1. ZrCl4 adsorbate on the clean (110) surface of niobium, undissociated, 0.81 molecules/nm²: rev-vdW-DF2 (remark: partly dissociated, with a bond stretched by over 18%) shortest Zr_ads–Nb_surf bond distance 2.40 Å